Calculations on an O atom (in CH4AlO; bonded to H and Al; accepting an H bond from O) of the adsorbed product of the step O-AlMe2* + H2O → O-AlMe(OH)* + CH4 (earlier: AlMe3 monomer binds at O-H and loses Me as CH4) on α-cristobalite SiO2(101) with 4.9 single silanols per nm² (coverage 0.61 per nm²) with r²SCAN+rVV10 (remark: the product may have lower forms) yield an oxygen–hydrogen bond length of 0.96 angstrom, an oxygen–aluminum bond length of 1.74 angstrom, a r(H···A) as hydrogen-bond acceptor from O–H of 1.63 angstrom and a height above the topmost non-hydrogen atom of the adsorbate-free surface of 1.2 angstrom.